DFT results

a-InGaZnO₄ obtained at a quenching rate of 270 K ps⁻¹, O atom (bonded to 2 In and 2 Ga at 1.92 to 2.38 Å), defect-free, quenched sample 5 | LAK on r2SCAN geometries (remark: such values missed their lab check; a learned potential made the glass) | ¹⁷O C_Q -2.26 MHz